1. ScPtPd2 (P4/mmm), at 5 GPa: PBEsol (remark: without LO-TO splitting) highest zone-center phonon 236 cm-1
2. Cs3OI (Pm-3m, No. 221): N12 (remark: without LO-TO splitting) highest zone-center phonon 87 cm-1